r2SCAN with semicore states gives a Ga atom (bonded to 4 O at 1.83 to 1.89 Å) in amorphous form of InGaZnO4 (pristine structure from quench run 5) (remark: such values missed their lab check; a learned potential made the glass; the sign means little, as η is near 1) a nuclear quadrupole coupling constant C_Q of ⁷¹Ga of -17.0 MHz.

HSE06 on r2SCAN geometries gives a Ga atom (with a share of the trapped electrons; neighbours O at 1.86, 1.93 and 2.11 Å; H at 2.04 Å; nearest metal Ga at 2.44 Å; 1.5 Å from the defect) at an O vacancy holding one H (charge -1; as H on metal; the missing O was bonded to 3 Ga; nearest metals Ga at 1.5 Å, Ga at 1.7 Å, Ga at 2.2 Å, Ga at 2.9 Å and Ga at 3.4 Å) in amorphous form of Ga2O3 (remark: such values missed their lab check; a learned potential made the glass; metals trap two of the electrons, and in HSE06 such forms are almost never as stable as charge +1; includes a lasting rearrangement of the glass) a nuclear quadrupole coupling constant C_Q of ⁷¹Ga of -40.7 MHz and an EFG asymmetry parameter η of 0.58.